We ran SevenNet-l3i5+D3(BJ) (machine-learned potential) on hafnium tin sulfide (HfSnS₄) in P2/m (+3% biaxial strain in the (100) plane) and found that its lowest ω_opt(Γ) (< 0 if imaginary) is 63.91 cm-1. When Ba2TaTiO6 in Fm-3m is calculated with DFT-PBE, the lowest ω_opt(Γ) (< 0 if imaginary) is 118.4 cm-1. We ran DFT (LDA) on tetragonal rutile SnO₂ (+1.5% biaxial strain in the (001) plane, other dimensions held) and found that its lowest ω_opt(Γ) (< 0 if imaginary) is 89.46 cm-1. We ran DFT (LDA) on SnGeO₄ in Cmmm (+2% biaxial strain in the (001) plane, other dimensions held) and found that its lowest ω_opt(Γ) (< 0 if imaginary) is 126.0 cm-1.